Computed values

| Compound | Space group | System | Functional | Cell volume per atom [Å³/atom] |
|---|---|---|---|---|
| BaSrNbTiO6 | Pmmm | - | MACE-MPA-0 (machine-learned potential) | 13.4 |
| ordered Mg0.5Zn0.5GeO3 | R3 | - | PBEsol | 9.9 |
| Zr2GeSiO8 | I-4 | +1% biaxial strain in the (100) plane | PET-OMat-S+D3(BJ) (machine-learned potential) | 10.4 |
| InGa4AlAs6 | P3m1 | under uniaxial strain of -1% in the [0001] direction | PET-OMat-S (machine-learned potential) | 24.6 |